First-principles data

[TM] ScNi₂Cd (Fm-3m, #225): calculated energy gap = 0.00 eV